Computed values

Within r2SCAN+rVV10, MnHoPS (space group P4/nmm) is found to have a volumetric mass density of 5.53 g/cm³, an E_compound − E_competing phases of 140 meV atom⁻¹ and a density of states at the Fermi level of 0.20 per eV per atom.
Within r2SCAN+U, LiCrO2 (space group Cmc21) is found to have a volumetric mass density of 4.23 g/cm³ and an E_compound − E_competing phases of 33 meV atom⁻¹.
Within DFT-r2SCAN, CsTe₃I (space group P2₁) is found to have a volumetric mass density of 4.59 g/cm³, an E_compound − E_competing phases of 23 meV atom⁻¹ and a cohesive energy E_c of 2.44 eV/atom.
Ti₂Zn₂O₅ (space group P2/m) was studied in r2SCAN+U, where its volumetric mass density equals 4.88 g/cm³, its E_compound − E_competing phases equals 276 meV atom⁻¹ and its density of states at the Fermi level equals 0.20 per eV per atom.
Within DFT-r2SCAN, Co3Si5 (space group Cmcm) is found to have a volumetric mass density of 5.52 g/cm³, an E_compound − E_competing phases of 19 meV atom⁻¹, a cohesive energy E_c of 5.09 eV/atom and a density of states at the Fermi level of 0.17 per eV per atom.
Ni₅MgAs₄ (space group C2/m) was studied in r2SCAN+rVV10, where its volumetric mass density equals 7.35 g/cm³, its E_compound − E_competing phases equals 105 meV atom⁻¹, its cohesive energy E_c equals 4.14 eV/atom and its density of states at the Fermi level equals 0.50 per eV per atom.
In₂Ir₃NiCo (space group P3) was studied in DFT-r2SCAN, where its volumetric mass density equals 13.27 g/cm³, its E_compound − E_competing phases equals 120 meV atom⁻¹, its cohesive energy E_c equals 5.09 eV/atom and its density of states at the Fermi level equals 0.74 per eV per atom.
Zn₂S₃ (space group P2₁) was studied in r2SCAN+rVV10, where its volumetric mass density equals 3.53 g/cm³, its E_compound − E_competing phases equals 34 meV atom⁻¹ and its cohesive energy E_c equals 3.26 eV/atom.
Fe2IrPd (space group R-3m) was studied in DFT-r2SCAN, where its volumetric mass density equals 12.60 g/cm³, its E_compound − E_competing phases equals 101 meV atom⁻¹, its cohesive energy E_c equals 5.21 eV/atom and its density of states at the Fermi level equals 0.67 per eV per atom.
Within DFT-r2SCAN, AuGa3O6 (space group P21/m) is found to have a volumetric mass density of 6.86 g/cm³, an E_compound − E_competing phases of 123 meV atom⁻¹ and a cohesive energy E_c of 4.38 eV/atom.
Within DFT-r2SCAN, Zn₄YGe₂ (space group P4/nbm) is found to have a volumetric mass density of 6.70 g/cm³, an E_compound − E_competing phases of 108 meV atom⁻¹, a cohesive energy E_c of 2.79 eV/atom and a density of states at the Fermi level of 0.28 per eV per atom.
Within DFT-r2SCAN, CoCuBa₂N₂ (space group Pbcm) is found to have a volumetric mass density of 5.83 g/cm³, an E_compound − E_competing phases of 26 meV atom⁻¹ and a cohesive energy E_c of 4.21 eV/atom.